Compound	Space group	Case	Theory	Remark	Result
BaLi<sub>2</sub>Si<sub>2</sub>	I4/mmm	-	DFT (r2SCAN)	-	magnetic moment per atom 0.00 μB/atom
SrCuAs	P63/mmc	temperature: 300, doping: 20	scattering in proportion to the density of states in r2SCAN with spin-orbit coupling	-	thermopower at room temperature for electron doping of 10²⁰ cm⁻³ in the DOS scattering model -99 uV/K; Seebeck coefficient at room temperature and a hole concentration of 10²⁰ cm⁻³ (scattering rate proportional to the DOS) 32 uV/K
KNbNd<sub>2</sub>O<sub>6</sub>	C2/m	-	hybrid DFT (HSE06)	-	formation energy -3.08 eV per atom
As<sub>2</sub>Co<sub>2</sub>Eu	I4/mmm	-	DFT (r2SCAN)	-	modulus of rigidity 54 GPa; E 135 GPa
KCuAu4S3	Ibam	-	r2SCAN+rVV10	-	atomic volume 22.0 Å3/atom
Ag<sub>5</sub>Ba<sub>2</sub>LaS<sub>6</sub>	C2/m	-	r2SCAN+rVV10	-	formation energy -1.27 eV per atom
I<sub>2</sub>Pt<sub>2</sub>Se	I-4m2	-	optB86b-vdW	-	formation energy -0.10 eV per atom
SmAg4In2	I4/mmm	-	DFT (r2SCAN)	4f levels left out	theoretical VBM–CBM gap 0.00 eV
B<sub>6</sub>Hf<sub>2</sub>Ti	P6/mmm	-	DFT (r2SCAN)	-	magnetic moment per atom 0.00 μB/atom
BaCu2P2	I4/mmm	-	DFT (r2SCAN)	-	formation energy -0.58 eV per atom
ScBeSi3	Cmmm	-	DFT (PBE)	-	magnetic moment per atom 0.00 μB/atom
Au<sub>2</sub>Pd<sub>5</sub>Tl	P4/mmm	-	DFT (PBE)	-	atomic volume 16.8 Å3/atom